Fe12Ir2AlSn (#10) / r2SCAN / magnetic moment 2.17 Bohr magnetons per atom
IrCo2NiGa4 (#166) / HISS / density of states within about 0.2 eV of the Fermi energy 0.219 states/eV per atom / spin polarisation in the vicinity of the Fermi level 3.63 % / maximum site-projected spin moment 1.653 Bohr magnetons
FrCdI3 (C2/m) / r2SCAN+rVV10 / E_form -1.37 eV per atom
TiCu3Te3Se (#160), sulfur substituting for tellurium (S(Te)), 1-in-12 replacement / HSE06 (remark: doubtful: the cells may differ in a second way, such as a distortion that only some of them made, so their differences needn't come from the stated change) / density of states within about 0.4 eV of the Fermi energy 0.379 states/eV per atom
Zn2GeSi2O8 (#2), neutral oxygen vacancy defect (Vac(O)) (site 4 of 4), 26-atom supercell, referenced to the pure elements / PBEsol (remark: doubtful: it relaxed to a cell whose proportions differ from the given one's by over 8%) / formation energy E_f 3.62 eV
VWIr2 (#123) / LDA / density of states within about 0.4 eV of the Fermi energy 0.816 states/eV per atom
Ca2MnIr4P3 (P-4m2), Cu substituting for Ir (site 2 of 3), 12.5% Cu / PBEsol+DMFT (remark: not the ground state) / highest long-lived on-site d-electron moment in the paramagnetic (PM) phase 3.188 Bohr magnetons / max. instantaneous d moment 3.422 Bohr magnetons
MgYAg6 (#12), lead substituting for silver (Pb(Ag)) (next to 8 Ag, 3 Mg and 1 Y), with 4.17% lead / r2SCAN+SOC / density of states within about 0.4 eV of the Fermi energy 0.353 states/eV per atom
AuInSn (#8), neutral gold vacancy defect (Vac(Au)) (site 1 of 4), cell size N_atoms = 36 / r2SCAN+rVV10 / density of states within about 0.4 eV of the Fermi energy 0.371 states/eV per atom
ZrTa4C5 (#139), (001) face, thickness t = 11.2 Å / PBEsol / vacuum work function 3.65 eV; vs experiment: Ta0.8Zr0.2C (alloy): work function 4.01 eV (polycrystal, 1800 K, effective work function for A = 120 A/cm2/K2, vacuum hot-pressed, thermionic emission)
BaRhTeO6 (#149) / PBEsol / calculated E_g 0.00 eV
Zr4Al (#87), (001) face, thickness t = 6.4 Å / TM (remark: doubtful: it includes the strain energy of another functional's geometry) / surface energy 1.82 J m-2
Mg2Zr2Zn (#139) / r2SCAN / E_form -0.11 eV per atom
V3Zn3Al (#176), (0001) face, thickness t = 6.5 Å / PBEsol / surface energy 1.86 J m-2
Ti3Co2Ga3 (#157), neutral gallium vacancy defect (Vac(Ga)), 24-atom supercell, referenced to the pure elements / MACE-MPA-0 (machine-learned potential) / formation energy E_f 2.31 eV
BaRhCu2 (#166), (11-20) face, thickness t = 8.5 Å / r2SCAN+SOC / vacuum work function 3.21 eV